Ni4Al, film, in (001) orientation,, ~7 Å thick by DFT-HSE06 (remark: doubtful: a missing or small moment may come from starting with too little spin, or none) → WF 4.6 eV
Y3CBi (P4/mbm), (1 0 1) surface, d_slab = 7.9 Å by DFT-PBEsol → WF 2.9 eV
IrNi3CuAl5 (P4mm), (1 1 0) surface, d_slab = 6.2 Å by DFT (LDA) → WF 4.8 eV
UNCl (P4/nmm), (100) surface, 11.4 Å film by DFT-PBEsol (remark: doubtful) → WF 3.1 eV